a 4-coordinated vacancy neighboring one dopant atom in La-doped polar HfO2 for Δμ(O) = −2 eV was studied in VASP (PBEsol, Makov-Payne), where its first-electron thermal trap depth below the CBM equals 1.50 eV, its vertical trap depth of the first electron equals 2.65 eV and its correlation energy (U) equals 0.301 eV.